DFT results

## AgAuMg$_2$ (#225), I4/mmm before relaxation
HSE06 hybrid DFT results
density of states within about 0.2 eV of the Fermi level: 0.236 states/eV per atom
mean Fermi velocity: 14.68 10⁵ m/s

## CoB (Pnma)
DFT-LDA results
density of states within about 0.2 eV of the Fermi level: 0.209 states/eV per atom